Q: What does HSE12s+SOC give for SrPd2In (space group R-3m)?
A: The calculated band gap is 0.00 eV.

Task: estimate the HISS result for a sheet of TaSeTe (space group P3m1) (1 layer).
Answer: calculated band gap 0.00 eV